Computed values

r²SCAN predicts that rocksalt-derived NbMg2N3 (No. 12) has a total magnetic moment per atom of 0.00 μ_B/atom.

r²SCAN gives Ga3NiSc3Si2 (No. 189) a total magnetic moment per atom of 0.00 μ_B/atom.

r²SCAN predicts that FeNa2GeS4 (No. 82) has a total magnetic moment per atom of 0.50 μ_B/atom.

HSEsol gives ZnCu2B2S5 (No. 1) a total magnetic moment per atom of 0.00 μ_B/atom.

r2SCAN+rVV10 predicts that cesium silver bismuth bromide (No. 225) has a total magnetic moment per atom of 0.00 μ_B/atom.

r²SCAN predicts that BiTlCs2F6 (No. 164) has a total magnetic moment per atom of 0.00 μ_B/atom.

r²SCAN predicts that TlPbLaSe6 (I422) has a total magnetic moment per atom of 0.00 μ_B/atom.

HSE06 gives HfK4Se4 (No. 215) a total magnetic moment per atom of 0.00 μ_B/atom.